{"compound": "unmodified nickel (111)", "system": "ordered monolayer of the phosphonic acid C6H7O3P (R-PO(OH)2 → RPO3H* + ½ H2, R = phenyl), 3.85 molecules per nm², 2 per cell", "method": "optB88-vdW on rev-vdW-DF2 geometries", "remark": "not checked against measurements; uncertain by about 0.2 μB", "adsorbate-induced shift in the spin moment of the FM slab [μB per molecule]": 0.2}